DFT-HSE06 gives an Ag2PdF4(101) slab (I4/mmm) (outermost layer AgF2, subsurface Pd, from the bulk band edges) an EA of 4.2 eV.

DFT-r2SCAN gives the (11-20) surface of NiAs-type AlP (P63/mmc) (ending in AlP over AlP) a surface energy γ of 0.8 J/m^2.

DFT-HSE06 predicts that N-site Si in Ta3N5 (tantalum(V) nitride) (Cmcm) (8f (0, 0.31, 0.07)) (remark: further charges may be stable) has a (+1/+3) CTL above the VBM of 2.03 eV, a (+1/+3) CTL below the CBM of 0.21 eV, a (−1/+1) CTL above the VBM of 2.15 eV and a (−1/+1) CTL below the CBM of 0.08 eV.

DFT-r2SCAN predicts that a Lu2CoAl3(10-11) slab (P6_3/mmc) (outermost layer a half layer of Co, subsurface Al) has an out-of-plane displacement of outer cobalt atoms (positive away from the slab centre) of -0.48 Å.

DFT-r2SCAN gives the (010) surface of YMg11Pd (C2/m) (ending in half a plane of Mg over 2 Mg and 2 Mg) an out-of-plane displacement of outer magnesium atoms (positive away from the slab centre) of -0.52 Å.

DFT-r2SCAN gives the (101) surface of PtGe2 (Pnnm) (ending in Ge over Pt) a surface energy γ of 1.0 J/m^2.

DFT-r2SCAN predicts that a neutral Ca vacancy in Ca5Si2N6 (C2/m) (site 4h at 0 0.24 0.5, Ca-rich) has an E_f (unrelaxed) of 6.60 eV.

DFT-r2SCAN gives a Gd2Re3B6(11-1) slab (C2/c) (outermost layer B, subsurface Gd) a surface energy γ of 2.1 J/m^2.